wurtzite BN, sheared by +3.38% between the [1-100] and [11-20] axes
functional: MACE-MPA-0+D3(BJ) (machine-learned potential)
strain energy: 7.168 meV per atom
τ: 11.73 GPa

corundum-type Ga2O3, (10-10) biaxial strain, ε = -3.6%
functional: DFT (r2SCAN)
strain energy: 32.56 meV per atom
average in-plane stress (tensile positive): -15.38 GPa

3R graphite (C), biaxially strained by -3.6% in the (0001) plane, cell otherwise fixed
functional: DFT-LDA
strain energy: 100.5 meV per atom
average in-plane stress (tensile positive): -56.24 GPa

clinosafflorite (CoAs2), under uniaxial strain of -0.5% in the [010] direction
functional: DFT (r2SCAN)
strain energy: 0.402 meV per atom
uniaxial stress σ (positive in tension): -1.680 GPa

HgMoO4 in C2/c, +2.4% biaxial strain in the (100) plane
functional: DFT (PBEsol)
strain energy: 3.692 meV per atom
average in-plane stress (tensile positive): 1.732 GPa

chalcopyrite MgSiN2, under uniaxial strain of +4.5% in the [110] direction
functional: DFT (r2SCAN)
strain energy: 12.42 meV per atom
uniaxial stress σ (positive in tension): 8.349 GPa

CsPbInCl6 in P312, -0.8% uniaxial strain along [11-20]
functional: DFT (PBEsol)
strain energy: 0.063 meV per atom
uniaxial stress σ (positive in tension): -0.071 GPa

GeSi2 in P-3m1, biaxially strained by +1% in the (0001) plane, cell otherwise fixed
functional: GFN1-xTB (tight binding)
strain energy: 2.631 meV per atom
average in-plane stress (tensile positive): 1.795 GPa

TiWCu in P4/nmm, (110) biaxial strain, ε = +2.4%
functional: EAM (force field)
strain energy: 13.90 meV per atom
average in-plane stress (tensile positive): 5.670 GPa

CdO in I4/m, under uniaxial strain of +1.2% in the [100] direction
functional: PET-OMAD-S (machine-learned potential)
strain energy: 0.313 meV per atom
uniaxial stress σ (positive in tension): 0.459 GPa

Lu3CuO6 in P-1, +3% axial strain along [100] at fixed cross-section
functional: DFT (r2SCAN)
strain energy: 8.441 meV per atom
uniaxial stress σ (positive in tension): 7.184 GPa

YNbO4 in I41/amd, sheared by +1.5% between the [100] and [001] axes
functional: PET-OMAD-S+D3(BJ) (machine-learned potential)
strain energy: 0.319 meV per atom
τ: 0.470 GPa

YFe2GeSi in I4mm, +1.5% biaxial strain in the (001) plane
functional: MACE-MPA-0 (machine-learned potential)
strain energy: 2.765 meV per atom
average in-plane stress (tensile positive): 1.938 GPa

YScAl2N4 in R3m, (10-10) biaxial strain, ε = -0.8%
functional: DFT (r2SCAN)
strain energy: 2.060 meV per atom
average in-plane stress (tensile positive): -3.697 GPa

GeBi4Te7 in P-3m1, -2.4% axial strain along [11-20] at fixed cross-section
functional: optB86b-vdW
strain energy: 4.722 meV per atom
uniaxial stress σ (positive in tension): -1.925 GPa

LiAuH2 in R-3m, under uniaxial strain of -2% in the [11-20] direction
functional: DFT (PBEsol)
strain energy: 0.782 meV per atom
uniaxial stress σ (positive in tension): -1.082 GPa